Simulation summary

- Ba2HfS4 (space group I4/mmm): r2SCAN + spin-orbit coupling (remark: The undoped crystal's own electrons and holes change the coefficient by 10 μV/K or more up to 10¹⁸ per cm³ at 900 K, and the second set's often at heavier doping and lower temperature too. Those values hang on the gap, and on giving electrons and holes the same relaxation time. r2SCAN usually makes a gap too narrow. HSE06 gives these bands a gap of 1.62 eV) undoped conductivity σ divided by scattering time τ at 600 K 0.00023 ×10¹⁸ per Ω m s, undoped conductivity σ divided by scattering time τ at 900 K 0.017 ×10¹⁸ per Ω m s